Q: What does r²SCAN give for NbCoRuIn (space group F-43m, #216)?
A: The N(E_F) is 0.42 per eV per atom.

Q: What does r²SCAN give for Ti6In2H (space group Fm-3m, #225)?
A: The H 1s orbital occupancy per atom is 1.2 and the hydrogen 1s band centre (filled states only, Fermi level at zero) is -6.71 eV.

Q: What does r2SCAN+rVV10 give for Sr2U3S8 (space group C2/m, #12)?
A: The d_NN(U–S) is 2.65 Å and the d_NN(Sr–S) is 2.96 Å.

Q: What does r²SCAN give for Ca2Ni6P5 (space group I4/mmm, #139) (remark: metallic, and in good metals electrons carry most of the heat)?
A: The electronic contribution to the thermal conductivity at 300 K (Wiedemann–Franz law) is 30 W m-1 K-1, the B/G is 1.76, the longitudinal wave velocity is 6.61 km s⁻¹, the speed of sound (transverse waves) is 3.75 km s⁻¹, the average sound velocity is 4.17 km s⁻¹, the θ_D is 522 K and the minimum lattice thermal conductivity κ_min is 1.4 W m-1 K-1.

Task: estimate the r2SCAN+U result for RaNi3V2O8(OH)2 (space group R-3m, #166).
Answer: calculated E_g^dir 2.81 eV and calculated band gap with SOC 2.79 eV

Task: estimate the r2SCAN+U result for Sr2La6Cu7FeO20 (space group Pm, #6).
Answer: B/G 2.28, longitudinal wave velocity 5.88 km s⁻¹, speed of sound (transverse waves) 3.09 km s⁻¹, average sound velocity 3.46 km s⁻¹, θ_D 444 K and minimum lattice thermal conductivity κ_min 1.2 W m-1 K-1

Q: What does r²SCAN give for SrTaSbO6 (space group P-31c, #163)?
A: The hole effective mass in the ab plane is 7.0 m_e and the hole effective mass along the c axis is 6.9 m_e.

Q: What does r2SCAN+U give for CaNi2TeO6 (space group R3, #146)?
A: The stiffness matrix element C11 is 257 GPa, the stiffness matrix element C12 is 125 GPa, the stiffness matrix element C13 is 96.8 GPa, the stiffness matrix element C33 is 236 GPa, the stiffness matrix element C44 is 74.5 GPa and the stiffness matrix element C14 is -2.3 GPa.